Computed values

Formula	Case	Functional	IP [eV]
platinum selenide PtSe2	free-standing 2D crystal, +4% in-plane uniaxial strain perpendicular to the shortest lattice vector, other dimensions fixed	HSE06@PBE	6.07